Simulation summary

Formula & Space group & Functional & Remark & ΔE_f [eV/atom] \\
\hline
Ti3SiGe & Cmcm & HSE06 & - & -0.5 \\
Pt₃SiGe₄ & Pm, no. 6 & r²SCAN+rVV10 & - & -0.2 \\
Pb₂ScPO₆ & P4/mmm, no. 123 & r²SCAN & - & -2.0 \\
Sn4CSi3 & Amm2 & GGA-PBEsol & - & 0.4 \\
AlCd₂AgTe₄ & I4̄2m, no. 121 & HSE06 & - & -0.5 \\
Sn₃NiRu₂ & Cmmm, no. 65 & vdW-DF-cx & - & -0.1 \\
Ga₃AlAg₄Te₈ & C2, no. 5 & SCAN & doubtful: it includes the strain energy of another functional's geometry & -0.3 \\
Lu2YAlO6 & R-3 & SevenNet-0 (machine-learned potential) & - & -3.4 \\
MgGd3O & R-3m & HSE06 & - & -1.1 \\
AlB₃N₃P & P6̄m2, no. 187 & LDA & - & 1.4 \\
Co₆BSnPb & P4/nmm, no. 129 & SevenNet-l3i5 (machine-learned potential) & - & 0.0 \\
C₅H₃Cl₂N & Fmm2, no. 42 & r²SCAN+D3(BJ) & - & -0.1 \\